First-principles data

1. Ca2Be13N10 in C2, #5: r2SCANh calculated least direct gap 4.04 eV, density 2.99 g/cm³, energy above competing phases 88 meV/atom
2. Cu2ScInO4 in P2/m: DFT-HSE06 calculated least direct gap 2.87 eV, calculated band gap with spin-orbit coupling 2.72 eV, density 5.48 g/cm³, energy above competing phases 19 meV/atom